Calculated properties

formula & symmetry & system & method & remark & result \\
\hline
tetragonal La$_{4}$Pd$_{2}$Zn$_{2}$BC & I4/mmm & ε_[100] = +2.4%, uniaxial & optB88-vdW & - & density of states within about 0.2 eV of the Fermi level 0.686 states/eV per atom \\
cubic TiAuAl & F-43m & - & DFT (PBEsol) & doubtful & hole mass (harmonic mean over directions) 1.850 m_e \\